Simulation summary

According to AM05, monoclinic Au2 La1 Pt1 (C2/c) (at 3 GPa) has a volume per atom of 20.5 Å³ per atom.